Computed values

a collision-limit estimate on ωB97M-V//PBE0-D3(BJ) gives the gas-phase reaction Zn(acac)2(NHMe2) → Zn(acac)2 + HNMe2 (acac: acetylacetonato) (remark: not checked against measurements; at the collision or kT/h limit) a common logarithm of an upper bound on the high-pressure-limit rate constant in s⁻¹ at 400 °C of 13.1.

a collision-limit estimate on r2SCAN-D4//PBE0-D3(BJ) gives the gas-phase reaction Si(CH2tBu)Cl3 → SiCl3 + CH2tBu (remark: not checked against measurements) a common logarithm of an upper bound on the high-pressure-limit rate constant in s⁻¹ at 200 °C of -17.3, a common logarithm of an upper bound on the high-pressure-limit rate constant in s⁻¹ at 300 °C of -10.7 and a common logarithm of an upper bound on the high-pressure-limit rate constant in s⁻¹ at 400 °C of -6.0.

a collision-limit estimate on CCSD(T)//PBE0-D3(BJ) predicts that the gas-phase reaction AsPhCl2 → AsCl2 + Ph (remark: not checked against measurements) has a common logarithm of an upper bound on the high-pressure-limit rate constant in s⁻¹ at 200 °C of -14.2, a common logarithm of an upper bound on the high-pressure-limit rate constant in s⁻¹ at 300 °C of -8.4 and a common logarithm of an upper bound on the high-pressure-limit rate constant in s⁻¹ at 400 °C of -4.3.

a collision-limit estimate on CCSD(T)//PBE0-D3(BJ) gives the gas-phase reaction GeMe3(OPh) → GeMe3 + OPh (remark: not checked against measurements) a common logarithm of an upper bound on the high-pressure-limit rate constant in s⁻¹ at 200 °C of -17.7, a common logarithm of an upper bound on the high-pressure-limit rate constant in s⁻¹ at 300 °C of -11.1 and a common logarithm of an upper bound on the high-pressure-limit rate constant in s⁻¹ at 400 °C of -6.6.

a collision-limit estimate on ωB97M(2)//PBE0-D3(BJ) predicts that the gas-phase reaction Mg(NHMe)2 → Mg(NHMe) + NHMe (remark: not checked against measurements) has a common logarithm of an upper bound on the high-pressure-limit rate constant in s⁻¹ at 200 °C of -14.7, a common logarithm of an upper bound on the high-pressure-limit rate constant in s⁻¹ at 300 °C of -8.8 and a common logarithm of an upper bound on the high-pressure-limit rate constant in s⁻¹ at 400 °C of -4.7.

a collision-limit estimate on ωB97M(2)//PBE0-D3(BJ) gives the gas-phase reaction [ZnFCl]2 → 2 ZnFCl (remark: not checked against measurements) a common logarithm of an upper bound on the high-pressure-limit rate constant in s⁻¹ at 200 °C of 2.8, a common logarithm of an upper bound on the high-pressure-limit rate constant in s⁻¹ at 300 °C of 5.4 and a common logarithm of an upper bound on the high-pressure-limit rate constant in s⁻¹ at 400 °C of 7.2.

a collision-limit estimate on ωB97M(2)//PBE0-D3(BJ) gives the gas-phase reaction [AlCl2(OiPr)]2 → 2 AlCl2(OiPr) (remark: not checked against measurements) a common logarithm of an upper bound on the high-pressure-limit rate constant in s⁻¹ at 200 °C of -12.7, a common logarithm of an upper bound on the high-pressure-limit rate constant in s⁻¹ at 300 °C of -6.9 and a common logarithm of an upper bound on the high-pressure-limit rate constant in s⁻¹ at 400 °C of -2.7.

a collision-limit estimate on r2SCAN-D4//PBE0-D3(BJ) gives the gas-phase reaction Pd(Me-amd)2 → Pd(Me-amd) + Me-amd (Me-amd: N,N'-dimethylacetamidinato) (remark: not checked against measurements) a common logarithm of an upper bound on the high-pressure-limit rate constant in s⁻¹ at 200 °C of -15.7, a common logarithm of an upper bound on the high-pressure-limit rate constant in s⁻¹ at 300 °C of -9.1 and a common logarithm of an upper bound on the high-pressure-limit rate constant in s⁻¹ at 400 °C of -4.5.

a collision-limit estimate on ωB97M-V//PBE0-D3(BJ) gives the gas-phase reaction GeF3 → GeF2 + F (remark: not checked against measurements) a common logarithm of an upper bound on the high-pressure-limit rate constant in s⁻¹ at 200 °C of -13.3, a common logarithm of an upper bound on the high-pressure-limit rate constant in s⁻¹ at 300 °C of -8.1 and a common logarithm of an upper bound on the high-pressure-limit rate constant in s⁻¹ at 400 °C of -4.4.

a collision-limit estimate on ωB97M-V//PBE0-D3(BJ) gives the gas-phase reaction Ga(NH2)3 → Ga(NH2)2 + NH2 (remark: not checked against measurements) a common logarithm of an upper bound on the high-pressure-limit rate constant in s⁻¹ at 200 °C of -22.4, a common logarithm of an upper bound on the high-pressure-limit rate constant in s⁻¹ at 300 °C of -15.3 and a common logarithm of an upper bound on the high-pressure-limit rate constant in s⁻¹ at 400 °C of -10.3.

a collision-limit estimate on r2SCAN-D4//PBE0-D3(BJ) predicts that the gas-phase reaction InCl3 → InCl2 + Cl (remark: not checked against measurements) has a common logarithm of an upper bound on the high-pressure-limit rate constant in s⁻¹ at 200 °C of -21.7, a common logarithm of an upper bound on the high-pressure-limit rate constant in s⁻¹ at 300 °C of -14.9 and a common logarithm of an upper bound on the high-pressure-limit rate constant in s⁻¹ at 400 °C of -10.1.

a collision-limit estimate on r2SCAN-D4//PBE0-D3(BJ) predicts that the gas-phase reaction SiCl3(OH) → SiCl3 + OH (remark: not checked against measurements) has a common logarithm of an upper bound on the high-pressure-limit rate constant in s⁻¹ at 200 °C of -38.8, a common logarithm of an upper bound on the high-pressure-limit rate constant in s⁻¹ at 300 °C of -29.0 and a common logarithm of an upper bound on the high-pressure-limit rate constant in s⁻¹ at 400 °C of -22.0.

a collision-limit estimate on PBE0-D3(BJ) gives the gas-phase reaction SiF3(NEt2) → SiF3 + NEt2 (remark: not checked against measurements) a common logarithm of an upper bound on the high-pressure-limit rate constant in s⁻¹ at 200 °C of -26.6, a common logarithm of an upper bound on the high-pressure-limit rate constant in s⁻¹ at 300 °C of -18.6 and a common logarithm of an upper bound on the high-pressure-limit rate constant in s⁻¹ at 400 °C of -13.0.

a collision-limit estimate on ωB97M(2)//PBE0-D3(BJ) predicts that the gas-phase reaction SiH2(NH2Me) → SiH2 + MeNH2 (remark: not checked against measurements) has a common logarithm of an upper bound on the high-pressure-limit rate constant in s⁻¹ at 200 °C of 3.1, a common logarithm of an upper bound on the high-pressure-limit rate constant in s⁻¹ at 300 °C of 5.6 and a common logarithm of an upper bound on the high-pressure-limit rate constant in s⁻¹ at 400 °C of 7.3.

a collision-limit estimate on CCSD(T)//PBE0-D3(BJ) gives the gas-phase reaction Te(SiH3)2 → Te(SiH3) + SiH3 (remark: not checked against measurements; spin-orbit coupling is treated only roughly) a common logarithm of an upper bound on the high-pressure-limit rate constant in s⁻¹ at 200 °C of -11.3, a common logarithm of an upper bound on the high-pressure-limit rate constant in s⁻¹ at 300 °C of -6.2 and a common logarithm of an upper bound on the high-pressure-limit rate constant in s⁻¹ at 400 °C of -2.6.

a collision-limit estimate on r2SCAN-D4//PBE0-D3(BJ) predicts that the gas-phase reaction Mg(NEt2)2 → Mg(NEt2) + NEt2 (remark: not checked against measurements) has a common logarithm of an upper bound on the high-pressure-limit rate constant in s⁻¹ at 200 °C of -10.6, a common logarithm of an upper bound on the high-pressure-limit rate constant in s⁻¹ at 300 °C of -5.3 and a common logarithm of an upper bound on the high-pressure-limit rate constant in s⁻¹ at 400 °C of -1.6.